| compound | symmetry | system | functional | remark | surface energy [J/m²] |
|---|---|---|---|---|---|
| Zn2In2O5 | R3m | (11-20) surface, 5.2 Å film | N12 | doubtful: it includes the strain energy of another functional's geometry | 0.93 |
| Mg2Ru2P | P4/mbm | (100)-oriented surface, 12.0 Å film | r2SCAN+SOC | - | 1.93 |
| Ba2CaRuO6 | Fm-3m | (110) surface, 8.8 Å film | MACE-MPA-0 (machine-learned potential) | not the ground state | 0.94 |
| V3Ga2 | P4/mbm | (100)-oriented surface, 13.0 Å film | HSE06 | doubtful: it includes the strain energy of another functional's geometry | 2.58 |
| Cu2MnSiS4 | I-42m | (100)-oriented surface, 10.6 Å film | WC | doubtful: it includes the strain energy of another functional's geometry | 1.03 |
| AuBi2Sb | R-3m | (10-10) surface, 6.2 Å film | PBEsol | - | 0.47 |
| CeOBiS2 | P4/nmm | (100) surface, 4.0 Å film | PBEsol | - | 0.45 |
| alpha-PbO2-type SnO2 | Pbcn | (110)-oriented surface, 11.0 Å film | r2SCAN+D3(BJ)-ATM | - | 1.65 |
| RuIr5 | Cmmm | (100)-oriented surface, 7.6 Å film | MACE-MPA-0 (machine-learned potential) | - | 2.88 |
| Fe8Co2Si | C2/m | (001)-oriented surface, 11.9 Å film | PET-OMat-S (machine-learned potential) | - | 2.79 |
| PdPtSb2 | P-3m1 | (10-10)-oriented surface, 3.6 Å film | PET-OMat-S (machine-learned potential) | - | 0.58 |
| Bi2Se3 | P21/m | (100) surface, 21.7 Å film | mBEEF | doubtful: it includes the strain energy of another functional's geometry | 0.10 |
| ordered IrIn0.2Ga0.8 | P4/mmm | (110)-oriented surface, 4.2 Å film | HSE06 | doubtful: it includes the strain energy of another functional's geometry | 1.85 |
| Cd3O2Cl2 | P2_1/c | (001)-oriented surface, 11.9 Å film | r²SCAN | - | 0.69 |
| ZrNiCuAl | F-43m | (110) surface, 8.6 Å film | HSE06 | doubtful: it includes the strain energy of another functional's geometry | 1.91 |
| Ti4SnBiN2 | P-6m2 | (11-20)-oriented surface, 4.8 Å film | r²SCAN | - | 1.35 |
| La2Sc2Ge2N | I4/mmm | (100)-oriented surface, 8.7 Å film | HSE06 | doubtful: it includes the strain energy of another functional's geometry | 1.37 |
| Hf2ZnC | P6_3/mmc | (10-10)-oriented surface, 8.4 Å film | HSE06 | doubtful: it includes the strain energy of another functional's geometry | 2.13 |
| BaYAgSe3 | Cmcm | (110)-oriented surface, 8.1 Å film | LDA | doubtful: it includes the strain energy of another functional's geometry | 0.76 |
| ordered Cd0.5Zn0.5O | Pna2_1 | (100)-oriented surface, 8.8 Å film | r²SCAN | - | 0.95 |
| Sc6Se5 | C2/m | (110)-oriented surface, 10.8 Å film | PBEsol | - | 1.04 |
| Au5CuSn6 | P-31m | (11-20)-oriented surface, 11.2 Å film | optPBE-vdW | doubtful: it includes the strain energy of another functional's geometry | 0.71 |
| Hf2PdSi2 | Immm | (100)-oriented surface, 5.7 Å film | HSE06 | doubtful: it includes the strain energy of another functional's geometry | 2.29 |
| CaPtGa2 | Cmcm | (001)-oriented surface, 6.9 Å film | HSE06 | doubtful: it includes the strain energy of another functional's geometry | 1.08 |